{"formula": "ZrSi2", "sg": "C2/c, monoclinic", "case": "substitutional In impurity at the Zr site, 1 of 10 replaced", "xc": "DFT-r2SCAN", "cell length a [Å]": 3.702, "cell length b [Å]": 15.16, "c [Å]": 3.657, "average bond length at the dopant site (10 nearest neighbors) [Å]": 2.914, "change in average atomic volume [%]": 2.118}
{"formula": "Bi2STeI2", "sg": "Pm, monoclinic", "xc": "rVV10", "cell volume per atom [Å^3/atom]": 37.1}
{"formula": "SrYSe2F", "sg": "P4/nmm", "case": "(100) surface, 4.1 Å film", "xc": "HISS", "computed minimum direct energy gap [eV]": 3.161}
{"formula": "NbW6Al", "sg": "C2/m, monoclinic", "xc": "DFT-HSE06", "electronic DOS in a window of about ±0.4 eV centered on the Fermi energy [states/eV per atom]": 0.461}
{"formula": "GdNiO3", "sg": "R-3c", "xc": "DFT-PBEsol", "elastic stiffness constant C13 [GPa]": 141.7, "elastic stiffness constant C33 [GPa]": 285.3, "elastic stiffness constant C44 [GPa]": 74.39, "maximum site-projected spin moment [μ_B]": 6.859, "Poisson's ratio (Hill)": 0.344}
{"formula": "LaAlGe2", "case": "(001) film, about 7 Å thick (on the ordered crystal's own axes)", "xc": "DFT-PBEsol", "computed Eg [eV]": 0.00}
{"formula": "Hf2Zr2NbN5", "sg": "Imm2, orthorhombic", "xc": "DFT-r2SCAN", "bulk modulus B [GPa]": 277}
{"formula": "(100) Cd3Zn2S3Se2 surface", "sg": "Imm2, orthorhombic", "case": "thickness t = 4.0 Å", "xc": "DFT-PBEsol", "conduction band minimum below the vacuum level [eV]": 3.68}
{"formula": "HfSn2S2Se4", "sg": "C2/m", "case": "sheet, 1 layer", "xc": "HISS+SOC", "computed Eg [eV]": 1.36}
{"formula": "IrWO5", "sg": "Amm2, orthorhombic", "case": "neutral O-site vacancy (next to 1 Ir and 1 W), 28-atom supercell", "xc": "vdW-DF-cx", "electronic DOS in a window of about ±0.4 eV centered on the Fermi energy [states/eV per atom]": 0.340}
{"formula": "Y6BSe3S2", "sg": "C2/m", "case": "(010) surface, 11.7 Å film", "xc": "DFT-HSE06", "work function φ [eV]": 2.39}
{"formula": "ScFe5Ga7", "sg": "Imm2", "case": "neutral Fe-on-Ga antisite (next to 4 Fe, 9 Ga and 1 Sc), 26-atom cell", "xc": "DFT-HSE06", "electronic DOS in a window of about ±0.4 eV centered on the Fermi energy [states/eV per atom]": 0.289, "spin polarization near the Fermi level [%]": -19.20, "net spin magnetic moment per cell [μ_B]": 29.31, "maximum site-projected spin moment [μ_B]": 3.272}
{"formula": "wurtzite GaAs", "sg": "P63mc, hexagonal", "case": "substitutional Pd impurity at the Ga site, 1 of 18 replaced", "xc": "DFT-HSE06", "remark": "doubtful: it includes the strain energy of another functional's geometry", "substitutional energy [eV]": 2.13}
{"formula": "Cu5Si", "sg": "P-62m, hexagonal", "xc": "DFT (LDA)", "electronic DOS in a window of about ±0.4 eV centered on the Fermi energy [states/eV per atom]": 0.321}
{"formula": "Sn3Ge3Se5Te", "sg": "P3m1, trigonal", "case": "substitutional Bi impurity at the Sn site (site 2 of 3), 1 of 9 replaced", "xc": "DFT-r2SCAN", "substitutional energy [eV]": 0.90}
{"formula": "NaBaHgBi", "sg": "F-43m, cubic", "case": "neutral Ba self-interstitial, 32-atom supercell", "xc": "DFT-PBEsol", "computed width of the largest electronic gap close to EF [eV]": 0.421, "computed HOMO-LUMO gap [eV]": 0.000}
{"formula": "(10-10) Zr3IrNi2Zn3 surface", "sg": "P-62m, hexagonal", "case": "thickness t = 6.1 Å", "xc": "DFT-PBEsol", "electronic DOS in a window of about ±0.2 eV centered on the Fermi energy [states/eV per atom]": 1.080}
{"formula": "RbLaSe2", "sg": "R-3m", "case": "(11-20) surface, 17.6 Å film", "xc": "WC", "remark": "doubtful: it includes the strain energy of another functional's geometry", "surface energy per unit area [J/m²]": 0.56}
{"formula": "HfZr3S6Se2", "sg": "P1, triclinic", "case": "neutral S-site vacancy (site 3 of 6), 24-atom supercell", "xc": "rVV10", "remark": "doubtful: it relaxed to a cell whose proportions differ from the given one's by over 8%", "computed HOMO-LUMO gap [eV]": 0.000}
{"formula": "Li4Ba2SrCaP4", "sg": "C2/m, monoclinic", "xc": "DFT-PBEsol", "bulk modulus B [GPa]": 46}
{"formula": "(100) PbBiO2F surface", "sg": "P21/m, monoclinic", "case": "thickness t = 12.3 Å", "xc": "DFT-HSE06", "computed Eg [eV]": 3.75}
{"formula": "HfTa4Si3", "sg": "I4/mcm", "case": "(101) surface, 9.0 Å film", "xc": "DFT-PBEsol", "surface energy per unit area [J/m²]": 2.20}
{"formula": "Au3Cu2", "sg": "Immm, orthorhombic", "xc": "DFT-r2SCAN", "formation energy from the elements [eV atom⁻¹]": -0.05}
{"formula": "BaIn2O4", "sg": "Fd-3m, cubic", "xc": "DFT-PBEsol", "Hill-averaged shear modulus GH [GPa]": 23.90, "Hill-averaged Young's modulus [GPa]": 67.14, "elastic stiffness constant C11 [GPa]": 131.3, "elastic stiffness constant C12 [GPa]": 110.6, "elastic stiffness constant C44 [GPa]": 41.37, "Poisson's ratio (Hill)": 0.405}